DFT results

When Mg<sub>2</sub>MnN<sub>3</sub> in No. 2 is calculated with PET-OMat-S (machine-learned potential) (remark: without LO-TO splitting), the highest zone-center phonon is 867 cm⁻¹. When CsCl-type CoSi in Pm-3m (-4.5% biaxial strain in the (001) plane, other dimensions held) is calculated with GW (G0W0@PBEsol), the density of states within about 0.2 eV of the Fermi level is 0.633 states/eV per atom and the spin polarisation near the Fermi level is -34.98 %. We ran HSE06 on ordered Ba<sub>0.75</sub>Ca<sub>0.25</sub>O in No. 65 and found that its formation energy is -2.6 eV per atom. We ran HSE06 on HfReS<sub>2</sub>Se<sub>2</sub> in No. 164 and found that its magnetic moment is 0.5 μB per atom. We ran r2SCAN on Pb<sub>4</sub>SnSe<sub>3</sub>Te<sub>2</sub> in No. 160 (biaxially strained by +0.75% in the (11-20) plane) (remark: doubtful: the cells may differ in a second way, such as a distortion that only some of them made, so their differences needn't come from the stated change) and found that its energy relative to the unstrained cell is -0.868 meV/atom and its mean in-plane stress, positive in tension is 0.219 GPa. When InGa<sub>4</sub>P<sub>2</sub>N<sub>2</sub>Sb in No. 8 is calculated with r2SCAN, the volume is 19 Å³ per atom. When Cd2MgSe3 in Immm is calculated with PBEsol, the formation energy is -0.7 eV per atom. We ran AM05 on RhGe<sub>2</sub> in No. 225 and found that its bulk modulus is 142 GPa.